First-principles data

When LiClO3 [Pmn21] is calculated with DFT-r2SCAN, the net magnetization is 0.00 μB per atom.

When Li2NiRhB [Cm] is calculated with DFT-r2SCAN, the net magnetization is 0.00 μB per atom.

When GdTcO4I2 [I-4m2] is calculated with r2SCAN+rVV10, the net magnetization is 0.00 μB per atom.

We ran DFT-HSE06 on ThClF3 [Cmcm] and found that its net magnetization is 0.00 μB per atom.

We ran DFT-PBE on Mn3RuN [P-4m2] and found that its net magnetization is 0.00 μB per atom.

We ran DFT-PBE on SrPtSi [P213] and found that its net magnetization is 0.00 μB per atom.

We ran r2SCAN+U on K2CoCl2F4 [C2/m] (remark: the magnetic order is undecided) and found that its net magnetization is 0.00 μB per atom.

We ran DFT-r2SCAN on Re4CoAl4 [I4mm] and found that its net magnetization is 0.06 μB per atom.

We ran r2SCAN+rVV10 on Li2CaSiSe4 [I-42m] and found that its net magnetization is 0.00 μB per atom.

When HfPdSb [Pnma] is calculated with DFT-PBE, the net magnetization is 0.00 μB per atom.

When Cs2Ag2F11 [Cm] is calculated with DFT-r2SCAN (remark: the magnetic order is undecided), the net magnetization is 0.07 μB per atom.

We ran DFT-r2SCAN on W4O11Cl2 [P6mm] and found that its net magnetization is 0.00 μB per atom.

We ran DFT-r2SCAN on MgNi4B [P6/mmm] and found that its net magnetization is 0.00 μB per atom.

We ran r2SCAN+U on Cs3Fe2O3F3 [Cm] and found that its net magnetization is 0.00 μB per atom.

We ran r2SCAN+rVV10 on NaSi2N3 [Cmc21] and found that its net magnetization is 0.00 μB per atom.

We ran DFT-PBE on tetragonal U3Si and found that its net magnetization is 0.00 μB per atom.